First-principles data

La4Ga2Al (R-3m, rhombohedral), Tl_{Ga} defect, sublattice concentration 1/8 / PET-OMAD-S (machine-learned potential) / energy of substitution: 0.2 eV
Y3Al2 (P4/mbm), neutral Al-on-Y antisite (4-fold site), 30-atom cell / mBEEF / DOS within ~0.4 eV of E_F: 0.852 states/eV per atom
tantalum(IV) sulfide (TaS2) (C2/m, monoclinic) / DFT-LDA / DOS within ~0.4 eV of E_F: 0.489 states/eV per atom
ordered PdGe0.5Si0.5(110) slab (P4mm, tetragonal), 14.5 Å slab / OFR2 / DOS within ~0.2 eV of E_F: 0.239 states/eV per atom
selenium(IV) oxide (SeO2) (Pmc2_1, orthorhombic), Pb_{Se} defect (site 2 of 2), 12.5% Pb-doped / HSE06 hybrid DFT / theoretical largest gap near E_F: 2.102 eV / theoretical gap between the highest occupied and lowest unoccupied levels: 2.102 eV
Sc2CoAl3 (P6_3/mmc, hexagonal), neutral Co_{Sc} defect, 36-atom supercell / r2SCAN+rVV10 (remark: doubtful) / M_tot per cell: 1.417 Bohr magnetons
Pb2HgF6 (Immm, orthorhombic) / HISS+SOC / theoretical band gap: 4.8 eV
Zr5P2Se4 (C2/m), neutral P-on-Se antisite (6-fold site), 33-atom cell, from the pure elements / MS-B86bl (remark: doubtful: it includes the strain energy of another functional's geometry) / E_f: -0.2 eV
Sc2Ir3Rh3B4 (P2/m), Pd substituting for Rh (site 1 of 3), 1 in 6 / SevenNet-0 (machine-learned potential) / energy of substitution: 0.2 eV
Sn4Si4C3Ge5 (P1, triclinic), As_{Ge} defect (site 1 of 5), sublattice concentration 1/10 / DFT (PBEsol) / energy of substitution: -0.1 eV
BiSb2GaSe6 (Cm, monoclinic), 2D sheet, 1-layer / HSEsol+SOC / theoretical minimum direct band gap: 1.163 eV
PdRuF6 (R-3) / r2SCAN meta-GGA / total magnetic moment per atom: 0.0 μB/atom
PtPd5GeSi2 (Amm2, orthorhombic) / DFT-LDA / DOS within ~0.2 eV of E_F: 0.206 states/eV per atom
MnV2S6 (C2/m) / rVV10 / lattice constant a: 14.99 angstrom / cell length b: 3.227 angstrom / unit-cell edge length c: 7.037 angstrom / density: 3.621 g cm⁻³ / average nearest-neighbor distance ⟨d_NN⟩: 2.310 angstrom / β angle of the conventional unit cell: 109.8 degrees
CoAu2CuSn4 (P3m1, trigonal) / PET-OMat-S (machine-learned potential) / incompressibility: 83 GPa
ordered W0.25Mo0.75Se1.5Te0.5 (Pmm2, orthorhombic), Sb_{Te} defect, sublattice concentration 1/4 / optB88-vdW (remark: doubtful: the moment doesn't fit the electron count, so bands are partly filled on this k-mesh) / M_tot per cell: 0.680 Bohr magnetons / highest spin magnetic moment among all atomic sites: 0.133 Bohr magnetons